## SiH3(NEt2) adsorbed on bare monoclinic HfO2(-111), coverage 0.76 per nm², intact
r2SCAN+rVV10 results
remark: not checked against measurements
adsorption energy (negative if bound): -1.90 eV

## SiMe3(NHSiMe3) adsorbed on bare anatase TiO2(101), coverage 0.52 per nm², intact
RPBE-D3//r2SCAN+rVV10 results
remark: not checked against measurements
adsorption energy (negative if bound): -1.09 eV

## hydrogen atom adsorbed on the clean (110) facet of InP, coverage 0.68 per nm²
rev-vdW-DF2//r2SCAN+rVV10 results
remark: the same calculation in r2SCAN+rVV10 missed its lab check
adsorption energy (negative if bound): -2.16 eV
Ead referenced to 0.5 H2: 0.27 eV

## AlF adsorbed on Al-terminated γ-TiAl(110)
rev-vdW-DF2 results
remark: this method missed its lab check
adsorption energy E_ads (negative = bound): -2.10 eV
formation energy referenced to solid Al and gas-phase HF and H2: -2.05 eV